{"formula": "amorphous InGaZnO4 of low density (5.53 g/cm³)", "case": "O atom (bonded to 1 Ga and 2 Zn; to 1 In, 1 Ga and 2 Zn without the defect; 2.67 Å from the defect) at an O vacancy (charge +2; the missing O was bonded to 1 Ga and 2 Zn; nearest metals Zn at 2.3 Å, Ga at 2.3 Å, Ga at 3.0 Å, Zn at 3.2 Å and Ga at 3.8 Å)", "xc": "LAK on r²SCAN geometries", "remark": "such values missed their lab check; a learned potential made the glass; includes a lasting rearrangement of the glass", "nuclear quadrupole coupling constant C_Q of ¹⁷O [MHz]": 4.65}
{"formula": "amorphous InGaZnO_x (In/Ga/Zn molar ratio 1/2/1)", "case": "O atom (bonded to 1 In and 2 Ga at 1.81 to 2.19 Å), defect-free quenched configuration #3", "xc": "r2SCAN", "remark": "such values missed their lab check; a learned potential made the glass", "nuclear quadrupole coupling constant C_Q of ¹⁷O [MHz]": 5.58, "EFG tensor asymmetry": 0.39}